First-principles data

Nb9 S8 Se1 in Cc, middle dopant pair
functional: HSE06
remark: doubtful: it includes the strain energy of another functional's geometry
interaction energy of the pair (negative for attraction): 0.032 eV

La3Sn4Bi in I4/mcm
functional: HSE03
density of states within about 0.4 eV of the Fermi level: 0.490 states/eV per atom

Co1 P1 Te1 in P2$_1$3
functional: LDA
remark: doubtful: it includes the strain energy of another functional's geometry
energy of formation: -0.3 eV per atom

Hg2 Mg1 Te5 Zn2 in I$\bar{4}$m2, (100) slab, 6.7-Å-thick slab
functional: PBEsol
electron affinity: 4.0 eV

Ge2 Si3 Sn1 in Cm, (010) slab, H-capped slab of thickness 6.0 Å
functional: LDA
calculated band gap: 1.4 eV

Ca2FeIrO6 in C2/m
functional: PBEsol
remark: not the ground state
density of states within about 0.4 eV of the Fermi level: 0.602 states/eV per atom
spin polarisation near the Fermi level: -31.66 %
largest spin moment on one atom: 1.960 μB

gallium antimonide (GaSb), substitutional tantalum on the gallium site, Ta doping level: 3.7%
functional: HSE06
remark: doubtful: the k-mesh, or the interpolation on it, may be too coarse
calculated widest gap near the Fermi level: 0.690 eV
calculated gap between filled and empty levels: 0.690 eV
experiment: undoped GaSb (sphalerite, F-43m): band gap = 0.68 eV (298 K)

Fe2 Ge3 in P$\bar{4}$c2, substitutional silicon on the germanium site (5-fold site), 1 in every 24 substituted
functional: r2SCAN
lattice constant a: 5.478 Å
lattice constant c: 8.862 Å
mean distance from the doped site to its 2 nearest neighbours: 2.261 Å
change in volume per atom: -0.592 %

Cd2 P2 Ra1 in P$\bar{3}$m1, (11$\bar{2}$0) slab, 11.0-Å-thick slab
functional: BEEF-vdW
ionization potential: 4.0 eV

barium magnesium fluoride (BaMgF$_4$) in Cmc2$_1$, (010) slab, 21.9-Å-thick slab
functional: HSE12
remark: doubtful: it includes the strain energy of another functional's geometry
surface energy: 0.3 J/m²

Hf2 N1 Ti1 in Immm, (010) slab, 4.1-Å-thick slab
functional: PBEsol
surface energy: 2.0 J/m²

Ba1 Ga1 H1 Sn1 in P3m1, (11$\bar{2}$0) slab, 4.5-Å-thick slab
functional: r2SCAN
electron affinity: 3.2 eV

Ge1 Hg2 S2 Si1 in Pc
functional: HSE06
remark: doubtful: it includes the strain energy of another functional's geometry
energy of mixing from HgGeS and HgSiS in the Pmn21 structure: -0.279 meV/atom

Ni1 Rh1 Sb2 Sr1 in P4/nmm
functional: MACE-MPA-0 (machine-learned potential)
remark: without LO-TO splitting
top optical phonon: 191 cm⁻¹

Rh2 Sc1 Zr1 in Fm$\bar{3}$m, (110) slab, 6.8-Å-thick slab
functional: r2SCAN
surface energy: 1.6 J/m²

copper(II) tantalate (CuTa$_2$O$_6$) in P$\bar{1}$, (100) slab, 7.3-Å-thick slab
functional: r2SCAN
remark: not the ground state
net moment: 0.1 μB per atom

Hf3 Rh6 Ti1 Y2 in I4mm
functional: r2SCAN
density: 10.70 g/cm³
mean distance to the nearest neighbour: 2.764 Å
lattice constant a: 4.524 Å
lattice constant c: 20.90 Å
mean distance from Hf to its 8 nearest neighbours: 2.751 Å
mean distance from Ti to its 8 nearest neighbours: 2.731 Å

K2 O6 Sn1 Ta1 in Fm$\bar{3}$m, substitutional germanium on the tin site, 1 in every 4 substituted
functional: PBEsol
density of states within about 0.4 eV of the Fermi level: 0.474 states/eV per atom

As1 Fr1 Zn1 in P$\bar{6}$m2
functional: r2SCAN
volume: 32 Å³ per atom

Ag6Cu in R-3
functional: EAM (force field)
remark: without LO-TO splitting
top optical phonon: 170 cm⁻¹

B4PAsSb2 in I-42m, neutral As-on-P antisite, 40-atom cell, from the pure elements
functional: PET-OMat-S (machine-learned potential)
defect formation energy: 0.6 eV

Ag2 K2 S4 Zr1 in C2, neutral missing zirconium atom, cell size N$_{atoms}$ = 36
functional: PBEsol
mean outward shift of the defect site's first shell of neighbours: -0.044 Å
largest shift of a host atom: 0.260 Å

delafossite silver indium oxide, substitutional scandium on the silver site, 1 in every 7 substituted
functional: TASK
calculated widest gap near the Fermi level: 1.304 eV
calculated gap between filled and empty levels: 0.321 eV
experiment: undoped AgInO2 (α, delafossite, R-3m): band gap = 1.9 eV

Ta2RuPdSn2 in I-42d
functional: MACE-MPA-0 (machine-learned potential)
bulk modulus: 178 GPa